Simulation summary

ScSbSe2Te in R3m, no. 160 by PBE+D3(BJ) → theoretical VBM–CBM gap 0.52 eV